We ran r2SCAN ΔSCF on an O atom (neighbours Ga at 1.85 Å (which has 4 O), Ga at 1.88 Å (4 O), Zn at 2.05 Å (5 O); 2.61 Å from the defect) at interstitial H (charge -1; as H on metal; nearest metals Ga at 1.7 Å, Ga at 2.0 Å, Zn at 2.9 Å, Ga at 2.9 Å and Ga at 3.4 Å) in reduced-density amorphous InGaZnO₄ (ρ = 5.53 g cm⁻³) (remark: not checked against measurements; a learned potential made the glass; usually not the lowest form at this charge; includes a lasting rearrangement of the glass; without the cell's charged background, about 0.2 eV higher per unit of positive charge) and found that its O 1s chemical shift in binding energy, referenced to the average of all O sites in the defect-free film is -0.09 eV.